Q: What does r²SCAN give for cubic Sc3BSb (Pm-3m)?
A: The formation energy is -0.8 eV atom⁻¹.